Computed values

K2AgAlSb2 (No. 72); r2SCAN; volume 29.9 Å³ per atom
Li2CuVSe2S2 (No. 35); r2SCAN; volume 22.9 Å³ per atom
Mg5CdS6 (C2/m); HSE06; volume 18.0 Å³ per atom
Mg3Al3B10O (No. 160); r2SCAN; volume 8.9 Å³ per atom
ScWC2 (No. 141); PBEsol; volume 10.7 Å³ per atom
CrTiVO6 (No. 102); r2SCAN+U; volume 10.0 Å³ per atom
SiSe4 (No. 81); r2SCAN+rVV10; volume 26.3 Å³ per atom
Cu3ZnGa3 (R-3m); r2SCAN; volume 14.5 Å³ per atom
TiAuAl (No. 216); r2SCAN; volume 18.6 Å³ per atom
CsAl(CN2)2 (No. 62); r2SCAN+rVV10; volume 17.1 Å³ per atom
Co2Ga2GeO8 (C2/m); r2SCAN+U; volume 10.2 Å³ per atom
Mg2Hf2PdCdB6 (No. 156); r2SCAN; volume 12.0 Å³ per atom
CsNi2Ge2 (No. 139); r2SCAN; volume 23.1 Å³ per atom
AgCd2AlS4 (No. 121); r2SCAN; volume 23.3 Å³ per atom
MgHfTeO6 (No. 149); HSE06; volume 11.3 Å³ per atom
Mg3Sn2 (No. 167); r2SCAN; volume 25.1 Å³ per atom